{"compound": "KLuSe2", "space_group": "R-3m, #166", "method": "hybrid DFT (HSE06)", "theoretical minimum direct band gap [eV]": 3.84, "bandgap calculated with spin–orbit coupling (SOC) [eV]": 2.67}
{"compound": "Ga2SnTe", "space_group": "I-42d, #122", "method": "DFT (r2SCAN)", "theoretical minimum direct band gap [eV]": 0.28}
{"compound": "CaMg2As2", "space_group": "P-3m1, #164", "method": "hybrid DFT (HSE06)", "theoretical minimum direct band gap [eV]": 2.42, "bandgap calculated with spin–orbit coupling (SOC) [eV]": 1.84}
{"compound": "KCuZnTe2", "space_group": "I-4m2", "method": "hybrid DFT (HSE06)", "theoretical minimum direct band gap [eV]": 1.87, "density ρ [g/cm3]": 5.04, "energy above the convex hull of competing phases [meV atom⁻¹]": 17, "measured": "KCuZnTe2 (tetragonal, I4/mmm): density 5.172 g/cm³ (calculated from X-ray cell)"}
{"compound": "LiZnPS4", "space_group": "I-4", "method": "hybrid DFT (HSE06)", "theoretical minimum direct band gap [eV]": 4.30}
{"compound": "Al2Se3", "space_group": "Cc", "method": "hybrid DFT (HSE06)", "theoretical minimum direct band gap [eV]": 2.94, "bandgap calculated with spin–orbit coupling (SOC) [eV]": 2.90, "measured": "band gap 3.1 eV (α, monoclinic)"}
{"compound": "Ba3Mn2O8", "space_group": "R-3m, #166", "method": "r²SCAN+U", "theoretical minimum direct band gap [eV]": 2.17, "bandgap calculated with spin–orbit coupling (SOC) [eV]": 2.12}
{"compound": "Ge3TeSe2", "space_group": "C2/m, #12", "method": "hybrid DFT (HSE06)", "theoretical minimum direct band gap [eV]": 0.33, "bandgap calculated with spin–orbit coupling (SOC) [eV]": 0.08}